Q: What does r2SCAN meta-GGA give for a neutral Lu vacancy in LuMgAlSiO6 (Pc)?
A: The total magnetic moment change ΔM upon vacancy formation is 3 μ_B.